clean RuO₂(110) surface with an adsorbed Sb_5 cluster, adsorption only, no surface reaction; r²SCAN+rVV10 (remark: this method missed its lab check; the slab's magnetism may be an artefact); E(heaped or upright) − E(flat-lying) 0.72 eV
NiSi₂ (space group Fm-3m, no. 225), Na diffusion via vacancies, occupying the Si lattice site, associated with a missing Si atom; PBEsol on r²SCAN geometries (remark: not checked against measurements; activation energies built on it missed their lab check); activation energy for migration in three dimensions 1.39 eV; peak energy of the highest impurity–vacancy exchange step, measured from the most strongly bound impurity–vacancy pair 1.39 eV
a shorted capacitor of polar (Pca21) ZrO2 (001) between Ti-ended TiN(111) electrodes, 10 cation planes thick, rock-salt TiN strained to fit the film, abrupt single-domain model, polarization counted from cubic fluorite; RPBE on r²SCAN+rVV10 geometries (remark: the same calculation in HSE06 missed its lab check; a band edge is near the Fermi level in r2SCAN+rVV10, so carriers may spill into the film; electrons in the film probably pin an interface's barrier); Φ_n (P pointing away from the interface) 0.79 eV; electron barrier Φ_e at the interface with positive bound polarization charge 0.18 eV; Schottky barrier for holes Φ_Bp (P away from the contact) 3.18 eV; Φ_p (P pointing toward the interface) 3.79 eV
alpha-quartz SiO2 (space group P3221), Al on Si's site next to As on Si's site, in its lowest form at each charge; hybrid DFT (HSE06) (remark: the pair may not be bound; not checked against measurements); lowest principal value of the elastic dipole tensor for q = -2, E_F = E_VBM (positive = expansive) -1.7 eV; intermediate principal value of the elastic dipole tensor (positive = expansive) for charge state -2, Fermi level at the VBM 2.0 eV; highest principal component of the elastic dipole tensor, P_max (charge state -2, Fermi level at the valence band maximum, positive for expansion of the host) 15.4 eV